Computed values

| crystal | space group | case | method | remark | result |
|---|---|---|---|---|---|
| tetragonal Ti₄Pt₄GeSi₃ | I4̄2m | antimony dopant on a silicon site (SbSi) (site 2 of 2), substituted fraction x = 1/6 | WC | doubtful: it includes the strain energy of another functional's geometry | substitution energy 1.46 eV |
| trigonal Ir₃Si₂ (iridium silicide) | P3̄m1 | (112̄0) surface plane, 6.0 Å thick | HSE06 | doubtful: it includes the strain energy of another functional's geometry | surface energy 2.48 J m-2 |
| cubic intermetallic WCr₄Al | F4̄3m | manganese dopant on a chromium site (MnCr), substituted fraction x = 1/16 | SCAN | doubtful: it includes the strain energy of another functional's geometry | substitution energy 0.18 eV |
| orthorhombic Mg₃SSe₂ | Immm | (100) surface plane, 5.7 Å thick | HSEsol | - | CBM depth below vacuum 4.03 eV |
| monoclinic AuO (gold oxide) | P2₁/c | nitrogen dopant on an oxygen site (NO), substituted fraction x = 1/16 | HSE06 | - | theoretical largest energy gap near the Fermi level 1.043 eV; theoretical electronic gap between occupied and empty levels 1.043 eV; total spin magnetic moment of the cell 1 Bohr magnetons; largest local spin magnetic moment μ_spin 0.661 Bohr magnetons |
| Y2ScInN4 | Pmm2 | neutral Sc-on-Y antisite (site 1 of 2), 32-atom cell | r²SCAN+D3(BJ)-ATM | - | theoretical largest energy gap near the Fermi level 1.202 eV; theoretical electronic gap between occupied and empty levels 1.202 eV |
| monoclinic Ac₂MnNiO₆ (actinium manganese nickel oxide) | C2/m | neutral nickel vacancy (VNi), periodic cell with 40 atoms | r²SCAN+rVV10 | - | theoretical electronic gap between occupied and empty levels 0.000 eV |
| monoclinic intermetallic CuAuAg₃ | C2/c | - | GAM | doubtful: it includes the strain energy of another functional's geometry | ΔH_f 0.07 eV atom⁻¹ |
| α-WP₂ | - | - | BEEF-vdW | - | density of electronic states g(E) within roughly 0.4 eV on either side of the Fermi level 0.327 states/eV per atom |
| tetragonal intermetallic HfZrBi | I4mm | (110) surface plane, 10.6 Å thick | r²SCAN | - | average nearest-neighbor distance ⟨d_NN⟩ 3.005 Å; separation of the film's two opposite outermost atomic planes 8.655 Å; separation of the closest pair of atoms 2.960 Å |
| Mn3Ga4 | R-3m | (0001) surface, 6.5 Å film | PBEsol+DMFT | - | largest screened d-shell local moment in the paramagnetic phase 2.899 Bohr magnetons; instantaneous d-shell moment (maximum over sites) 3.202 Bohr magnetons |
| ZrTiO4 | Pmc21 | - | revPBE0 | - | optical transition energy (median) 9.380 eV |
| tetragonal Ti₇AgC₈ (titanium silver carbide) | P4/mmm | large pair separation | BLYP | - | density of electronic states g(E) within roughly 0.4 eV on either side of the Fermi level 0.239 states/eV per atom |
| tetragonal intermetallic Ti₄CrGa₃ | I4/mmm | tantalum dopant on a titanium site (TaTi), substituted fraction x = 1/16 | LDA | doubtful: it includes the strain energy of another functional's geometry | substitution energy 0.73 eV |
| monoclinic Br₂ICl | C2/m | - | HSE06+D3(BJ) | doubtful: it includes the strain energy of another functional's geometry | BrCl–BrI mixing energy (Cmcm endmembers as reference) -19.07 meV/atom |
| monoclinic Ge₃Si | P2₁/m | (001) surface plane, slab thickness 13.0 Å, H-passivated | r²SCAN | - | CBM depth below vacuum 3.69 eV |